Crystal; Space group; System; Method; Result
Hf2Nb2CN2; #44; neutral point defect V_N (site 1 of 2), 35-atom host supercell, chemical potentials taken from the elemental phases; PET-OMAD-S (machine-learned potential); ΔEf 3.17 eV
(10-10)-oriented Ca2LaGa6 surface; #191; slab thickness = 12.7 Å; r2SCAN; electronic DOS in a window of about ±0.2 eV centered on the Fermi energy 0.755 states/eV per atom
TiRuP; #157; point defect Te_P (next to 6 Ru and 3 Ti), sublattice concentration 1/9; MS0; electronic DOS in a window of about ±0.4 eV centered on the Fermi energy 0.549 states/eV per atom
LaNiCu2; P-1; (001) surface, 12.0 Å film; r2SCAN; work function Φ 3.89 eV